Compound  Symmetry  Case  Method  Remark  Result
ZrSnGe₂O₇  C2, No. 5  neutral oxygen monovacancy (site 3 of 4), relative to the pure elements, supercell of 33 atoms  DFT-LDA  doubtful: it includes the strain energy of another functional's geometry  E_form 4.2 eV
Mn₃Si  Pmmn, No. 59  (100) facet, slab thickness = 10.2 Å  GGA-PBEsol  doubtful  WF 4.8 eV
Ag₃BaTe₃  R3̄, No. 148  neutral barium monovacancy, relative to the pure elements, supercell of 28 atoms  vdW-DF3-opt2  doubtful: it includes the strain energy of another functional's geometry  E_form 4.7 eV
CdLi₂SiTe₂Se₂  C2, No. 5  -  GGA-PBEsol  -  direction-averaged hole mass mh (harmonic mean) 1.183 mₑ; arithmetic mean of the Voigt and Reuss shear moduli 12.75 GPa; Young's modulus E in the Hill approximation 33.93 GPa; frequency of the highest optical mode at Γ in the computed cell 418.6 cm-1; Li₂CdSiSe₄–Li₂CdSiTe₄ mixing energy (I4̄2m endmembers as reference) 2.527 meV atom⁻¹; ν (Hill average) 0.331
Zr₆C₅  C2/m, No. 12  (110) facet, slab thickness = 4.7 Å  r²SCAN  -  WF 2.8 eV
Mn3Fe2Co  Cmm2  (010) surface, 5.9 Å film  r²SCAN  -  net magnetic moment μ 3.3 μ_B/atom
clausthalite (PbSe)  -  vanadium atom occupying a lead lattice site, on 1 of 16 sublattice sites  PBEsol+DMFT  -  highest long-lived on-site d-electron moment in the paramagnetic (PM) phase 3.083 μB; max. instantaneous d moment 3.194 μB
AlGaIr₂Ca₂  C2/c, No. 15  (001) facet, slab thickness = 6.2 Å  SG4  -  WF 3.6 eV